DFT results

When a Sb substitutional on Y in cubic Y2O3 in Ia-3 (Y site with 6 O ligands, mean bond length 2.28 Å, net spin moment 1 μB when the charge is +1 and 0 μB when it is 0) is calculated with HISS (remark: one charge is never the lowest (negative U); such values missed their lab check), the FWHM at 0 K of the luminescence from electron capture by a centre of charge +1 is 0.61 eV.

We ran PBEsol ΔSCF on r²SCAN+rVV10 geometries on a surface Cu atom (bonded to 8 Cu, and to 2 C of the adsorbate; level with the adsorbate-free surface's top heavy atom; one of 2 alike) beside intact adsorbed aniline on bare Cu(100) surface (surface coverage 0.99 nm⁻²) (remark: its lab check passed, but had no case like this) and found that its Cu 2p3/2 core-level binding energy relative to EF (calibrated against one experimental peak) is 932.77 eV and its Cu 2p3/2 BE shift from the substrate signal is -0.04 eV.

We ran HSE06 on a Pd substitutional on Ti in rutile (TiO2) (charge +2, spin 1, about Cs symmetry, nucleus: O with 3 Ti at 1.93 to 2.10 Å, 2.69 Å from the atom with the most spin) (remark: a lower, rearranged state exists) and found that its Np↑ − Np↓ in the atom's PAW sphere is 0.064 electrons.

When Ti on Al's site in RhAl in Pm-3m is calculated with PBEsol on r²SCAN geometries (remark: not checked against measurements), the solution energy of Ti relative to bulk Ti and bulk Al is 0.48 eV.

When a surface Hf atom (bonded to 6 O, and to Cl of the adsorbate; 1.3 Å below the adsorbate-free surface's top heavy atom; one of 3 alike) beside reacted SOCl2 (split into ClOS (on Hf and O) and Cl (on Hf)) on bare m-HfO2(-111) surface (surface coverage 0.76 nm⁻²) is calculated with r²SCAN on r²SCAN+rVV10 geometries (remark: other products may be lower), the Hf Bader charge (ground state) is 2.62 e, the net Bader charge of the core-ionized hafnium atom, core-hole charge included is 2.74 e and the difference between the highest and lowest initial-state Hf 4f7/2 shifts of like atoms is 0.51 eV.

When an ordered monolayer of the amine C18H39N (R-NH2 → RNH2*, R = octadecyl) on clean silver (111) surface (5.56 molecules/nm², 2 per cell) is calculated with rev-vdW-DF2 (remark: not every molecule is bonded to the surface), the n(gauche) for the tail bonds is 0 per cell, the average number of bonds formed with the substrate is 0.5 per molecule and the adsorbate–surface N–Ag bond length is 2.46 Å.

When the gas-phase dissociation AsH(NEtMe)2⁺ → As(NEtMe)2 + H⁺ is calculated with ωB97M-V//ωB97X-D3(BJ) (remark: not checked against measurements), the dissociation energy D_0 is 9.07 eV.

When the etch step PF3(g) → F (on 1 In) + PF2 (on 1 P) (PF3 breaking its P-F bond) on bare InP(110) (1.47 nm² cell) is calculated with transition-state theory on HSE06-D3(BJ)//r²SCAN+rVV10 (remark: not checked against measurements; the saddle may be that of another motion), the log10(rate/s⁻¹) per free site, from the gas at 1 Torr and 25 °C is -0.1, the log10(rate/s⁻¹) per free site, from the gas at 1 Torr and 250 °C is 0.6, the log10(rate/s⁻¹) per free site, from the gas at 1 Torr and 600 °C is 1.1, the log10 k (k in s⁻¹) at 25 °C, starting from the adsorbed state is 3.0, the log10 k (k in s⁻¹) at 250 °C, starting from the adsorbed state is 6.9 and the log10 k (k in s⁻¹) at 600 °C, starting from the adsorbed state is 9.0.

When the etch step XeF2(g) → F (on 1 W) + XeF (near the surface, with no covalent bond to it) (XeF2 breaking its Xe-F bond) on bare tetragonal W2N(001), of the β-Mo2N type (1.46 nm² cell) is calculated with rev-vdW-DF2//r²SCAN+rVV10 (remark: not checked against measurements; its electronic state is in doubt; the surface is metastable, as it has a lower form), the E(product) − E(separated reactants) is -4.17 eV.

We ran r²SCAN with HSE06 band edges + a hydrogenic model with r²SCAN's band mass on a C substitutional on As in ordered Ga0.875Al0.125As in F-43m (ordered alloy, 16e, first shell 1 Al and 3 Ga at 2.45 Å on average, optimal growth conditions for the defect, Δμ_C = 0 eV, Δμ_As = -0.86 eV (elemental reference)) (remark: not checked against measurements) and found that its formation energy E_f of the defect with charge 0 for a Fermi level at the top of the valence band is 2.08 eV.

When Si2Cl6 on hydroxylated β-Ga2O3(010) with 5.8 μ1-OH and 5.8 bridging OH per nm² (coverage 0.73 per nm², reacted: split into Si2Cl5 (on O) and Cl (on Ga), 1 Si-Cl bond opened) is calculated with r²SCAN+rVV10 (remark: not checked against measurements; other products may be lower), the adsorption energy of the reacted state relative to the gas-phase molecule (negative if exothermic) is -2.07 eV.

We ran transition-state theory on r²SCAN+rVV10 on one H2O molecule in GeSe2 in the amorphous state (closest guest–host pair H···Se at 2.38 Å, in one cell's bottleneck centred 2.47 Å from the nearest atom of the glass without the guest) (remark: not checked against measurements; a learned potential made the glass; bonds of the glass change; may hold only below about 10^3 Pa; a lower path may be missing; the top is approximate, as no saddle converged; uncertain by an order of magnitude or more; a real film may be far more permeable) and found that its log10 of that cell's dilute-gas permeability in mol/(m s Pa) at 25 °C is -17.5.